PBEsol predicts that intermetallic Ta3Mo2Fe [P4/mmm, #123] has an atomic volume of 16 Å³ per atom.

r²SCAN predicts that intermetallic Nb4Mn5Al [P4/mmm, #123] (remark: doubtful: it includes the strain energy of another functional's geometry) has a ΔH_f of 0.0 eV per atom.

PBEsol gives intermetallic NbMo8(110) surface [I4/mmm, #139] (thickness t = 13.3 Å) a γ_surf of 3.1 J/m^2.

MACE-MPA-0 (machine-learned potential) predicts that the (11-20) surface of K2AgAuTe2 (potassium silver gold telluride) [P-6m2, #187] (thickness t = 9.4 Å) has a γ_surf of 0.3 J/m^2.